Simulation summary

PBEsol at r2SCAN's lattice run on 4H-SiC (space group No. 186), (C_i–S_C) defect complex, polytype 4H, defect charge +1, local symmetry C1 finished: length of the defect's C-C bond = 1.413 angstrom